Calculated properties

(2×1)-reconstructed Si(001) slab with the remaining surface sites capped by Cl atoms, reaction GeH3Cl(g) → GeH3* + Cl* (dissociative adsorption) at the two atoms of one dimer (bare Si and bare Si), 2.36 nm² supercell by r²SCAN+rVV10 (remark: so low a frequency is only rough) => lower bound on the imaginary frequency of the transition state 158 cm-1
a-SiO2 with F at an areal density of 4.1 × 10¹⁴ cm⁻², etch step (*O)SiF3 + CF2(g) → SiF3-CF2-*O (CF2 inserting into the Si-O back bond; once the site has reacted with 1 HF), at a site with one Si that starts bonded to F at 1.56, F at 1.57, F at 1.57 and O at 1.61 Å, whose 1.61 Å bond breaks, 1.45 nm² cell by r²SCAN+rVV10 (remark: one patch of a glass that a learned potential made; one site of one small amorphous model; the surface is metastable, as it has a lower form; so low a frequency is only rough) => lower bound on the imaginary frequency of the transition state 35 cm-1
Ge(111)-H surface, reaction Si2H6(g) + H* → Si2H5* + H2(g) (exchange with a surface group; the molecule's Si atom gives one of its own H atoms to the leaving group, and takes the surface's) at a surface Ge atom, 1.25 nm² surface cell by r²SCAN+rVV10 => lower bound on the imaginary frequency of the transition state 764 cm-1